HSE06 run on NaBiSn2O6 in R3 finished: volume = 12.9 Å³/atom
MACE-MPA-0 (machine-learned potential) run on RbErTe2 in R-3m finished: volume = 37.5 Å³/atom
PBEsol run on Sc2AsSe in P4/mmm finished: volume = 19.7 Å³/atom
PET-OMat-S+D3(BJ) (machine-learned potential) run on Ga4AlPAs4 in R3m, -2.25% biaxial strain in the (0001) plane finished: volume = 21.6 Å³/atom
optB86b-vdW run on Ti2AlN MAX phase finished: volume = 13.1 Å³/atom
HSE06 run on Sr2ZnNi3Si4N2 in C222 finished: volume = 15.0 Å³/atom
LDA run on MgScTi2N in P4/mmm finished: volume = 14.9 Å³/atom
r2SCAN+D3(BJ) run on GaSnSe3 in P-31m finished: volume = 25.9 Å³/atom
r2SCAN run on W4PdSi5 in P4/mmm finished: volume = 14.0 Å³/atom
SCAN+rVV10 run on ordered CdTe0.75S0.25 in P-43m finished: volume = 31.9 Å³/atom
SevenNet-0 (machine-learned potential) run on NaTiFeBiO6 in R3 finished: volume = 12.2 Å³/atom
r2SCAN run on Hg5ZnSe2Te4 in P3m1 finished: volume = 32.3 Å³/atom
HSE06 run on Nb3VMo4 in P4/mmm finished: volume = 15.8 Å³/atom
r2SCAN+D3(BJ) run on Hf4TiS6Se4 in P3m1, +0.5% uniaxial strain along [1-100] finished: volume = 22.9 Å³/atom
r2SCAN run on ordered Mg0.75Zn0.25O in P3m1, +1% uniaxial strain along [0001] finished: volume = 11.9 Å³/atom
rev-vdW-DF2 run on Ba2N2Te in C2/m finished: volume = 27.3 Å³/atom